{"formula": "clean (10-10)-oriented AlN surface", "case": "C atom (bonded to 3 H and C; C-C 1.53 Å; one of 3 alike) of intact adsorbed SiH3(NiPr2), coverage 1.08 per nm²", "xc": "r²SCAN on r²SCAN+rVV10 geometries", "remark": "at best metastable, as a reacted form is lower", "Bader charge of C (ground state) [e]": -0.05, "Bader charge of C (with the core hole, counting its charge) [e]": -1.11, "adsorbate's gain of Bader electrons with the core hole (which overstates the charge transfer)": 0.15, "range of the initial-state C 1s shifts over the like atoms (highest less lowest) [eV]": 0.30}
{"formula": "second transition state in the aqueous cleavage of the Si-O bond of SiH(CH3)2-OSiH3 (a cluster model of a silylated oxide or low-k film) by OH⁻", "case": "3 further explicit waters, etchant at 1 mol/L, associative path; at this point: Si-O breaks", "xc": "ωB97M-V/SMD//B3LYP-D4", "Si-O Wiberg bond order (bond to the leaving group)": 0.18, "intrinsic atomic orbital charge on the central Si [e]": 1.37, "intrinsic atomic orbital charge on the leaving O [e]": -1.07}
{"formula": "amorphous In-Ga oxide (In:Ga = 1:2)", "case": "H atom (of a hydroxyl; nearest O at 0.984 and 1.72 Å; its O has Ga at 1.94 Å (which has 4 O), In at 2.13 Å (6 O)) at interstitial H (charge -1; as a hydroxyl; nearest metals Ga at 2.5 Å, In at 2.6 Å, Ga at 2.8 Å, In at 2.9 Å and Ga at 2.9 Å)", "xc": "r2SCAN meta-GGA", "remark": "such values missed their lab check, which had only other elements; a learned potential made the glass; metals trap two of the electrons, and in HSE06 such forms are almost never as stable as charge +1; includes a lasting rearrangement of the glass", "quadrupole coupling C_Q of ²H [MHz]": 0.230, "field-gradient asymmetry η": 0.10}
{"formula": "amorphous In-Ga-Zn oxide (In:Ga:Zn = 1:3:6)", "case": "O atom (bonded to 4 Zn; 3.50 Å from the defect) at interstitial H (charge +1; as a hydroxyl; nearest metals Ga at 2.4 Å, Ga at 2.5 Å, Zn at 2.8 Å, In at 3.4 Å and Zn at 3.5 Å)", "xc": "r2SCAN meta-GGA", "remark": "not checked against measurements; a learned potential made the glass; without the cell's charged background, about 0.2 eV higher per unit of positive charge; with the core hole its sign may differ", "initial-state O 1s binding-energy shift (relative to its element's mean in the defect-free film) [eV]": -0.32, "initial-state O 1s binding-energy shift (relative to the same atom without the defect) [eV]": 0.13}
{"formula": "reaction Rh(C2H4)2(acac)* → Rh(C2H4)(acac)* + C2H4* on Rh(211) precovered with 7.9 O per nm²", "case": "1.78 nm² cell, acac: acetylacetonate", "xc": "rev-vdW-DF2", "remark": "this method missed its lab check on clean surfaces' barriers; the surface itself rearranges; any barrier to entering the layer is left out; DFT didn't follow the whole path", "energy of the transition state relative to the gas-phase reactant [eV]": -0.40}
{"formula": "HfO₂/SiO₂ on s-Si₀.₅Ge₀.₅(001) (pseudomorphic to Si)", "case": "O atom (bonded to 3 Hf at 2.00 to 2.22 Å; 4.5 Å into the amorphous HfO2 from the SiO2/HfO2 interface nearest the channel's upper face) in a stack", "xc": "PBEsol ΔSCF on HSE06 geometries", "remark": "atoms' shifts narrowly missed their lab check; one small model of the interface; the alloy is an ordered stand-in; a final state kept from drawing electrons into an empty level; includes this model's interface dipole", "core-level O 1s binding-energy shift (relative to the mean line inside the amorphous SiO2 on the channel's upper face) [eV]": -1.02, "initial-state part of the O 1s shift (relative to the mean line inside the amorphous SiO2 on the channel's upper face) [eV]": 0.23, "final-state (screening) part of the O 1s shift (relative to the mean line inside the amorphous SiO2 on the channel's upper face) [eV]": -1.25}
{"formula": "SiH₃N(CH₃)₂* → SiH₂N(CH₃)₂* + H* on the Si-terminated TaSi₂(10-12) surface with 7.9 CH₃O/nm² preadsorbed", "case": "1.53 nm² cell", "xc": "RPBE//rev-vdW-DF2", "remark": "the layer has a lower arrangement that the search missed; the surface itself rearranges; counts from the reactant's rearranged layer; the top may be too high, as its layer is in a higher form than the reactant's; the search may have missed a lower arrangement of the layer; may include a further rebuilding of the surface", "energy of the transition state relative to the gas-phase reactant [eV]": 2.95}
{"formula": "CH₃CH(CH₃)OH* → CH₃C(CH₃)OH* + H* on Ru(0001) precovered with 5.9 Cl/nm²", "case": "1.02 nm² cell", "xc": "harmonic transition-state theory on rev-vdW-DF2", "remark": "this method missed its lab check on clean surfaces' barriers; the barrier may be too high, as the path starts above the reactants' lowest state; the barrier may be too low, as DFT didn't follow the whole path; may be too fast, as any rise to the separated fragments isn't counted", "log10 of the forward rate constant in s⁻¹ (200 °C)": 0.0, "log10 of the forward rate constant in s⁻¹ (300 °C)": 2.4, "log10 of the forward rate constant in s⁻¹ (400 °C)": 4.1, "log10 of the reaction probability per collision from the gas (300 °C, if the layer doesn't block it)": -6.5}
{"formula": "IrO₂ (iridium dioxide)", "sg": "P4₂/mnm, #136", "case": "bound I–vacancy pair, with the vacancy on the O site,, I next to 4 Ir and 6 O, including the vacancy's formation, I taken from HI with release of H2, removed O referred to the pure element", "xc": "RPBE on rescaled r²SCAN geometries", "remark": "not checked against measurements", "solution energy (without zero-point energy) [eV]": 6.99, "solution energy (with zero-point energy from r2SCAN) [eV]": 7.02}
{"formula": "clean β-Ga₂O₃(010) surface", "case": "N atom (in C2H6N; bonded to 2 C, and to 2 Ga of the surface) of reacted SiMe2(NMe2)2 (split into C4H12NSi (on Ga and O) and C2H6N (on Ga)), coverage 0.73 per nm²", "xc": "r²SCAN ΔSCF on r²SCAN+rVV10 geometries", "remark": "its lab check passed, but had no case like this; the surface is metastable, as it has a lower form; other products may be lower", "core-level N 1s binding energy (from the vacuum level of the adsorbate-free surface, calibrated to one measured line) [eV]": 404.98}
{"formula": "NbB2", "sg": "P6/mmm", "case": "interstitial H, most stable site, H next to 1 B", "xc": "r2SCAN meta-GGA", "remark": "the real crystal is probably full of vacancies, unlike this ideal one; rough, from a coarse k-mesh", "relaxation volume [Å³]": 2.7}
{"formula": "Ni(tmeda)Cl₂(ads) + AlCl₃(ads) → Ni(tmeda)Cl(ads) + AlCl₄(ads) on NiAl(100) with Al termination", "case": "tmeda: tetramethylethylenediamine", "xc": "RPBE//rev-vdW-DF2", "activation barrier from the separately adsorbed reactants [eV]": 0.43}
{"formula": "alpha-quartz silicon dioxide", "sg": "P3₂21, #154", "case": "Al–F complex (Al_Si–F_O), in its lowest form at each charge", "xc": "DD-r²SCAN", "remark": "not checked against measurements", "lowest principal value of the elastic dipole (positive if it expands the crystal) (charge 0) [eV]": 0.5, "middle principal value of the elastic dipole (positive if it expands the crystal) (charge 0) [eV]": 1.7, "highest principal value of the elastic dipole (positive if it expands the crystal) (charge 0) [eV]": 3.6}
{"formula": "unsupported 8-cation-layer HfO₂ (011) slab cleaved from the centrosymmetric orthorhombic Pbcn phase", "case": "indexed on a 4.9 × 5.7 × 5.2 Å cell, with 3 H2O taken up on each face per 38 Å² cell", "xc": "one-shot HSE06 on r²SCAN+rVV10 orbitals and geometries", "remark": "this method missed its lab check; sensitive to the arrangement of H; the k-mesh can miss a band edge", "ionisation energy (from the bulk band edge, mean of both faces) [eV]": 7.45}
{"formula": "the reaction Mo((CH3)3CN)2Cl2* → Mo(CH3C(CH2)(CH3)N)((CH3)3CN)Cl2* + H* on Mo(110) precovered with 11.4 Si per nm²", "case": "1.75 nm² cell", "xc": "optB88-vdW//rev-vdW-DF2", "remark": "the same calculation in rev-vdW-DF2 missed its lab check on clean surfaces' barriers; the surface itself rearranges; the clean surface was searched harder than the layer", "energy of the transition state less that on the clean surface, both relative to the gas [eV]": 4.06}
{"formula": "GaN (gallium(III) nitride)", "case": "As–Ca complex (As_N–Ca_Ga), charge 0, spin 1/2, about C3v symmetry, nucleus: Ga with 4 N at 1.94 to 1.95 Å, 4.52 Å from the atom with the most spin, mean of 6 alike", "xc": "HSE06 hybrid DFT", "quadrupole coupling eQVzz/h of ⁶⁹Ga [MHz]": 3.34, "field-gradient asymmetry η": 0.25, "net spin on the atom (in its Voronoi cell) [electrons]": 0.001, "net p spin on the atom (in its PAW sphere) [electrons]": 0.001, "net d spin on the atom (in its PAW sphere) [electrons]": 0.001}
{"formula": "β-Si₃N₄(0001) surface terminated with 6.0 NH₂ and 6.0 NH per nm²", "case": "band of the antisymmetric N-H stretch of weakly hydrogen-bonded NH2 bonded to Hf and Si (one mode per cell) at the reacting site after the step N-Hf(NH2)(NEtMe)2* + NH3 → N-Hf(NH2)2(NEtMe)* + HNEtMe (earlier: Hf(NEtMe)4 binds at N-H and loses NEtMe as HNEtMe, then NH3 replaces the grafted group's NEtMe with NH2, releasing HNEtMe), 1.5 nm² cell", "xc": "r²SCAN+rVV10", "remark": "the product may have lower forms", "mean length of the stretching bonds [Å]": 1.016, "Cartesian force constant between the bond's two atoms (along the bond) [eV/Å²]": 40.4, "hydrogen-bond length from H to N [Å]": 2.60}
{"formula": "a single Sb adatom on Si(100)-(2×1), with one H on each dimer atom", "xc": "transition-state theory on HSE06//r²SCAN+rVV10 with r²SCAN+rVV10's prefactor", "remark": "the same calculation in r2SCAN+rVV10 missed its lab check on barriers", "rate per path of hopping in the second easiest direction (25 °C) [s⁻¹]": 3.4e-22, "rate per path of hopping in the second easiest direction (100 °C) [s⁻¹]": 2.4e-15, "rate per path of hopping in the second easiest direction (250 °C) [s⁻¹]": 1.5e-07, "rate per path of hopping in the second easiest direction (400 °C) [s⁻¹]": 0.0032}
{"formula": "zinc-blende InP", "sg": "F-43m", "case": "Cd on In's site next to P on In's site, charge -1, C1 symmetry, local vibrational mode: the 7th highest of 10, mostly of atoms other than the defect's P, in a phonon gap", "xc": "r2SCAN meta-GGA", "share of the mode's kinetic energy (on a P 2.26 Å from the defect's P)": 0.48, "share of the mode's kinetic energy (on a P 2.28 Å from the defect's P)": 0.20, "share of the mode's kinetic energy (on a P 2.23 Å from the defect's P)": 0.12, "share of the mode's kinetic energy (on a nearby In)": 0.07}
{"formula": "zinc-blende ZnS(110) slab bearing two intact H₂S, one SH and one H for every three surface Zn atoms", "case": "band of the S-H stretch of weakly hydrogen-bonded SH2 bonded to Zn (the higher in wavenumber of 2 such; one mode per cell) at the reacting site before the step S-H* + MoO2Cl2 → S-MoO2Cl* + HCl, 1.2 nm² cell", "xc": "DFT (PBEsol)", "mean length of the stretching bonds [Å]": 1.391}
{"formula": "interstitial F at the (111) twin boundary in MnP-type NiSi", "case": "most stable site, one solute atom per 1.14 nm²", "xc": "r2SCAN meta-GGA", "shortest F-Ni distance from the solute [Å]": 2.49}
{"formula": "interstitial hydrogen in amorphous indium gallium zinc oxide (In:Ga:Zn = 1:1:4)", "case": "156-atom sample no. 5", "xc": "r²SCAN + transition-state theory", "remark": "a learned potential made the glass; not checked against measurements", "ratio of the proton's diffusivity to the deuteron's (at 100 °C)": 1.5, "ratio of the proton's diffusivity to the deuteron's (at 200 °C)": 1.5, "ratio of the proton's diffusivity to the deuteron's (at 300 °C)": 1.4}
{"formula": "amorphous 5:1:3 indium-gallium-zinc oxide", "case": "O atom (bonded to 2 In and 2 Zn; 2.46 Å from the defect) at an O vacancy (charge +2; the missing O was bonded to 1 In and 3 Zn; nearest metals Zn at 2.2 Å, In at 2.2 Å, Zn at 2.3 Å, Zn at 2.3 Å and In at 2.8 Å)", "xc": "r2SCAN meta-GGA", "remark": "such values missed their lab check; a learned potential made the glass", "quadrupole coupling C_Q of ¹⁷O [MHz]": 1.84, "field-gradient asymmetry η": 0.29}
{"formula": "amorphous InGaZnO4 of low density (5.53 g/cm³)", "case": "O atom (neighbours Ga at 1.89 Å (which has 4 O), In at 2.06 Å (5 O), In at 2.16 Å (6 O)), defect-free, quenched sample 6, 1 eV broadening, energy scale calibrated to ZnO's measured peak", "xc": "LAK with a full core hole on r²SCAN geometries", "remark": "such values missed their lab check; a learned potential made the glass", "onset of the O K-edge absorption (where the cross-section reaches 0.25 Mb) [eV]": 531.63, "centroid of the O K-edge absorption (over 528 to 548 eV) [eV]": 538.28, "peak energy of the O K-edge absorption (1st of 3 peaks) [eV]": 533.3, "peak energy of the O K-edge absorption (2nd of 3 peaks) [eV]": 536.5, "peak energy of the O K-edge absorption (3rd of 3 peaks) [eV]": 545.8}